crystal; case; theory; remark; binding energy Eb referenced to an isolated N atom, positive for a bound state, with the defect charge unchanged at +1 [eV]
O-deficient site (V_O) with added N close to the a-Al2O3/a-InGaZnO4 interface; distance from interface 1 into the amorphous InGaZnO4: 2.4 Å; DFT-r2SCAN; "one site in one model; includes a wider rearrangement of the stack; not checked against measurements"; 3.79